Calculated properties

Ru(CO)4 adsorbed on Ru(0001) with an H precoverage of 3.9 nm⁻², A = 1.02 nm²; rev-vdW-DF2 (remark: this method missed its lab check on clean surfaces; a ligand is bound by another atom than usual; an adsorbed state may be short-lived; the search may have missed a lower arrangement of the layer); E_ads (negative if bound) -4.12 eV
adsorbate-free Mo(110), O atom (in C6H5CoO; bonded to C, and to 2 Mo of the surface) of the adsorbed product of the step CoCp(CO)2 → Co(C5H5)(CO)* + CO*, surface concentration Γ = 0.89 nm⁻²; r2SCAN ΔSCF on r2SCAN+rVV10 geometries (remark: not checked against measurements; the product may have lower forms); core-level O 1s binding-energy shift (relative to O bonded to C in gaseous CoCp(CO)2, after adding the adsorbate-free surface's work function) -3.23 eV; initial-state part of the O 1s shift (relative to O bonded to C in gaseous CoCp(CO)2, after adding the adsorbate-free surface's work function) 0.05 eV; final-state (screening) part of the O 1s shift (relative to O bonded to C in gaseous CoCp(CO)2, after adding the adsorbate-free surface's work function) -3.28 eV
m-zirconium oxide, Os replacing Zr (Os_Zr), spin-polarized, total moment 0 μB at charge state -2 and 1 μB at charge state -3, not the lowest-energy structure but a metastable one at charge state -2; HISS (remark: a lower electronic state was found; one charge is never the lowest (negative U); the host also self-traps holes; such values missed their lab check); classical (Franck-Condon) emission energy for radiative hole capture at charge -3 3.40 eV
La4CoCd in F-43m, cubic, r2SCAN-optimized geometry; LAK; mean Fermi velocity vF 1.88 ×10⁵ m/s
amorphous InGaZnO4, O atom (neighbours Zn at 1.97 Å (which has 4 O), Ga at 1.99 Å (5 O), In at 2.13 Å (5 O), Zn at 2.16 Å (5 O)), defect-free, quenched sample 2, 1 eV broadening, energy scale calibrated to ZnO's measured peak; r2SCAN with half a core hole (remark: such values missed their lab check; a learned potential made the glass); oxygen K-edge photoabsorption onset (defined by σ reaching 0.25 Mb) 531.60 eV; O K-edge absorption centroid position in the 528–548 eV window 538.72 eV; X-ray absorption peak energy Ep (O K edge, 1st of 2 peaks) 533.3 eV; O K-edge XAS peak position (peak 2 of 2) 535.8 eV
adsorbed CN on the Si-terminated (011) facet of IrSi (axes chosen so that b < a < c); RPBE//rev-vdW-DF2 (remark: the same calculation in rev-vdW-DF2 missed its lab check); ΔE_form with CH4, NH3 and H2 gases as the energy reference 2.85 eV
a shorted capacitor of wurtzite AlN (0001) between C-ended TaC(111) electrodes, 8 cation planes thick, rock-salt TaC strained to fit the film, abrupt single-domain model, planes counted from the interface that the polarization points away from; r2SCAN+rVV10 (remark: not checked against measurements); LDOS at EF (cation plane 7) 0.00054 per eV per cation; LDOS at EF (cation plane 8) 0.0037 per eV per cation
a-InGaZnO (In:Ga:Zn = 1:3:2) with one O atom replaced by N, O site with Ga–O = 1.82 Å and Zn–O = 1.99, 2.00, 2.02 Å before defect formation; HSE06 (remark: a learned potential made the glass; not checked against measurements, and a related check on crystals missed; a single hole may be bound too weakly; one site in one model); effective electron–electron correlation energy U -0.32 eV
restructured hydroxylated hexagonal La2O3(0001) carrying OH, following ligand exchange of 0.8 OH nm⁻² for Br, cell area 1.20 nm²; r2SCAN+rVV10; energy of the highest occupied electronic state in the slab's upper half, with the vacuum level at zero -5.08 eV; CBM of the slab's upper half vs. vacuum -1.01 eV
amorphous Ga-Zn mixed oxide with a molar Ga-to-Zn ratio of 5:1, Ga atom (bonded to 4 O; 3.87 Å from the defect) (the lower in coupling of 2 such) at an O vacancy holding one H (charge -1; as H on metal; the missing O was bonded to 3 Ga; nearest metals Ga at 1.6 Å, Ga at 1.8 Å, Ga at 2.1 Å, Ga at 3.4 Å and Ga at 3.4 Å); HSE06 on r2SCAN geometries (remark: such values missed their lab check; a learned potential made the glass; metals trap two of the electrons, and in HSE06 such forms are almost never as stable as charge +1); C_Q(⁷¹Ga) 8.4 MHz
C in Fd-3m, slip by 1/2[1-10] on (111), in the shuffle set, with 2×10²⁰ free electrons per cm³; r2SCAN (remark: not checked against measurements); unstable SFE with out-of-plane relaxation only 8948 mJ/m²; fractional slip displacement at the energy maximum, relaxed only along the plane normal 0.5; maximum restoring stress, relaxation along the plane normal only 128.81 GPa
gaseous SiEt4, name: tetraethylsilane; ωB97M-V//ωB97X-D3(BJ) (remark: not checked against measurements); vertical ionisation energy (VIE) 9.62 eV; adiabatic ionisation energy 8.64 eV